ωB97M(2)//PBE0-D3(BJ) gives the gas-phase reaction HfCl3(OiPr) → HfCl3(OH) + propene (remark: not checked against measurements) an activation enthalpy at 298 K (one step) of 232.4 kJ/mol.
LAK on r2SCAN geometries gives an In atom (bonded to 6 O; 3.22 Å from the defect) at an O vacancy holding two H (charge +2; as one H on metal and a hydroxyl; the missing O was bonded to 1 In and 2 Ga; nearest metals Ga at 1.6 Å, In at 2.1 Å, Ga at 2.7 Å, Ga at 3.0 Å and In at 3.2 Å) in amorphous In-Ga oxide (In:Ga = 1:1) (remark: such values missed their lab check, which had only other elements; a learned potential made the glass) a quadrupole coupling C_Q of ¹¹⁵In of 174 MHz.
HSE06 + Boltzmann transport with a constant mean free path predicts that LuTe3 [No. 63] (r²SCAN meta-GGA geometry, axes labelled b, c, a from longest to shortest) (remark: the same calculation in r2SCAN missed its lab check; without dispersion, so weakly bound layers or chains may lie too far apart; so anisotropic that a polycrystal's value can lie far from the mean; numerically unsure, as it hardly conducts in one direction) has an ordinary weak-field Hall coefficient at 295 K (negative if electron-like) (field along a) of -2.05 ×10⁻¹⁰ m³/C, an ordinary weak-field Hall coefficient at 295 K (negative if electron-like) (field along b) of 0.018 ×10⁻¹⁰ m³/C, an ordinary weak-field Hall coefficient at 295 K (negative if electron-like) (field along c) of -7.73 ×10⁻¹⁰ m³/C and an ordinary weak-field Hall coefficient at 295 K (negative if electron-like) (averaged over directions) of -3.25 ×10⁻¹⁰ m³/C.
rev-vdW-DF2//r2SCAN+rVV10 gives CF3COOH on a-SiO2 with 2.1 OSiMe3 and 2.1 OH per nm² (coverage 0.69 per nm², reacted: C3H4O2F3 (with CH3 from the surface, on Si)) (remark: not checked against measurements; one small patch, and a learned potential made the glass; the surface is metastable, as it has a lower form; other products may be lower) a reactive adsorption energy from the gas (negative if exothermic) of -1.50 eV.
rev-vdW-DF2 predicts that an ordered monolayer of the amine C4H11N (R-NH2 → RNH2*, R = butyl) on TiO2 (anatase, (101) surface, no adsorbates) (5.17 molecules/nm², 2 per cell) (remark: this kind of calculation missed its lab check; such tilts were far too large) has a mean tilt of the tails from the surface normal of 19.5 degrees.
r2SCAN+rVV10 gives the etch step (*N)3Si(NH2) + HCl(g) → (*N)2SiCl(NH2) + *NH (HCl breaking the Si-N back bond) on Si3N4 (amorphous, surface NH2: 4.3 nm⁻², surface NH: 4.3 nm⁻²) (initial d(Si-N) = 1.72, 1.75, 1.77, 1.77 Å at the reacting Si, 1.77 Å bond broken, cell area 1.16 nm²) (remark: one patch of a glass that a learned potential made; one site of one small amorphous model; the surface is metastable, as it has a lower form) a highest occupied level of the slab (before the step, relative to vacuum) of -4.52 eV and a lowest unoccupied level of the slab (before the step, relative to vacuum) of -0.78 eV.
HSE06 on r2SCAN+rVV10 geometries predicts that 4-layer WS2 with AbA BcB CaC AbA stacking (registry given bottom first, anions in caps) (remark: not checked against measurements) has a calculated band gap of 1.7 eV.
rev-vdW-DF2//r2SCAN+rVV10 gives tBuCOOH adsorbed on 4H-SiC(0001), with one OH on each top Si atom (coverage 1.02 per nm², intact) (remark: not checked against measurements; an idealized termination) an adsorption energy (negative if bound) of -0.67 eV.